First-principles data

compound	symmetry	case	method	volume [Å³/atom]
orthorhombic ZrSnO4	#65	biaxial ε∥ = -1%, (010) plane	MACE-MPA-0 (machine-learned potential)	13